Calculations on the (11-20) surface of SrPtSb (strontium platinum antimonide) (P-6m2, no. 187) (6.8 Å thick) with HSE06 yield an electron work function of 3.87 eV.
With r2SCAN, we obtain for a neutral Sr vacancy in Sr3RhIn3Sn2 (P31m) (27-atom cell, from the pure elements) a formation energy E<sub>f</sub> of 3.10 eV.
Calculations on the (100) surface of Sr<sub>2</sub>CeO<sub>4</sub> (strontium cerium oxide) (Pbam, no. 55) (6.1 Å thick) with HSE06 yield a calculated bandgap energy of 2.96 eV.
Calculations on a (11-20) film of CuIrS2 (about 14 Å thick (on the ordered crystal's own axes), with Rh for the outermost Ir) with HSE06 yield an ionization potential (IP) of 5.84 eV.
With r2SCAN, we obtain for the (10-10) surface of Hf<sub>3</sub>PtAl<sub>3</sub>Ge<sub>2</sub> (hafnium platinum aluminum germanide) (P-62m, no. 189) (5.9 Å thick) a surface energy γ of 1.40 J m-2.
Calculations on Ti6C5O (C2/m) with vdW-DF3-opt1 yield a density of electronic states g(E) within roughly 0.4 eV on either side of the Fermi level of 0.282 states/eV per atom.
Calculations on As replacing S in Sc<sub>2</sub>GeS (R-3m, no. 166) (1 of 7 replaced) with PBEsol (remark: doubtful) yield a ΔE<sub>sub</sub> of 1.44 eV.
With HSE12s, we obtain for the (10-11) surface of Mg<sub>2</sub>SrP<sub>2</sub>O<sub>8</sub> (P-3, no. 147) (11.8 Å thick) a calculated direct band gap of 6.313 eV.
With MS-B86bl, we obtain for Cr replacing Fe (site 4 of 4) in Fe<sub>4</sub>PtPd<sub>2</sub>Ni<sub>3</sub> intermetallic (P4mm, no. 99) (dopant: Cr, 25%) a density of electronic states g(E) within roughly 0.4 eV on either side of the Fermi level of 0.862 states/eV per atom, a spin polarisation near the Fermi level of -22.54 %, a net μ<sub>spin</sub> per cell of 13.1 μ_B and a highest spin moment of any atom of 3.040 μ_B.
Calculations on the N_{O} defect (site 2 of 4) in Bi3IrO7 (Cmcm, No. 63) (substituted fraction x = 1/28) with LDA yield a density of electronic states g(E) within roughly 0.4 eV on either side of the Fermi level of 0.290 states/eV per atom.
With optB88-vdW, we obtain for In replacing Sn (site 2 of 2) in ordered Sn<sub>0.375</sub>Si<sub>0.625</sub> (I-42m, no. 121) (1 of 15 replaced) (remark: doubtful: it includes the strain energy of another functional's geometry) a ΔE<sub>sub</sub> of 0.35 eV.
When S (Fddd) is measured, the bulk modulus is 7.61 GPa (298 K). With rVV10, we obtain for S (P3<sub>2</sub>21, no. 154) (remark: doubtful: it relaxed to a cell whose proportions differ from the given one's by over 8%) a bulk elastic modulus of 20 GPa.
With rVV10, we obtain for a sheet of SnZrS<sub>3</sub>Se (Pmn2<sub>1</sub>, no. 31) (2 ML) (remark: doubtful) an electron affinity (EA) of 6.28 eV.
With HISS, we obtain for Sc substituting for Ca in BaSrCaFeO6 (F-43m) (1 in 4) a net μ<sub>spin</sub> per cell of 15 μ_B and a highest spin moment of any atom of 2.765 μ_B.
Calculations on Al<sub>4</sub>ZnAs<sub>4</sub>Se (R3m, no. 160) with PBEsol yield a bulk elastic modulus of 70 GPa.
With GW (G0W0 from r²SCAN), we obtain for K2MgZrSeS3 (Pm) a calculated bandgap energy of 2.38 eV.
Calculations on Ni replacing Au (site 2 of 3) in La<sub>2</sub>Au<sub>4</sub>CuGa<sub>3</sub> intermetallic (P-4m2, no. 115) (1 of 16 replaced) with PBEsol yield a density of electronic states g(E) within roughly 0.4 eV on either side of the Fermi level of 0.593 states/eV per atom.
With PBEsol, we obtain for the (100) surface of Hf<sub>5</sub>C<sub>4</sub>N (C2/m, no. 12) (18.7 Å thick) a surface energy γ of 4.33 J m-2.
With PBEsol, we obtain for the (100) surface of Pd<sub>4</sub>Au<sub>2</sub>Cu<sub>5</sub> intermetallic (C2/m, no. 12) (19.2 Å thick) (remark: doubtful) a density of electronic states g(E) within roughly 0.2 eV on either side of the Fermi level of 0.347 states/eV per atom.
With HSEsol, we obtain for the (100) surface of SrRuIrSi<sub>2</sub> (strontium ruthenium iridium silicide) (I-4m2, no. 119) (6.2 Å thick) (remark: doubtful: it includes the strain energy of another functional's geometry) a surface energy γ of 2.07 J m-2.
With r2SCAN, we obtain for Sc<sub>2</sub>ZnAl<sub>3</sub> intermetallic (R-3m, no. 166) a density of electronic states g(E) within roughly 0.4 eV on either side of the Fermi level of 0.628 states/eV per atom.
Calculations on the (001) surface of Ag<sub>5</sub>Se<sub>4</sub> (silver selenide) (I4/m, no. 87) (8.6 Å thick) with r2SCAN yield an electron work function of 5.46 eV.
Calculations on As replacing Se (site 1 of 3) in ordered RbSbS<sub>0.5</sub>Se<sub>1.5</sub> (P1, no. 1) (1 of 12 replaced) with r2SCAN yield a ΔE<sub>sub</sub> of 1.83 eV.
With HSEsol, we obtain for the (001) surface of CuZr<sub>4</sub>Se<sub>4</sub>S<sub>4</sub> (F-43m, no. 216) (5.2 Å thick) a calculated bandgap energy of 0.00 eV.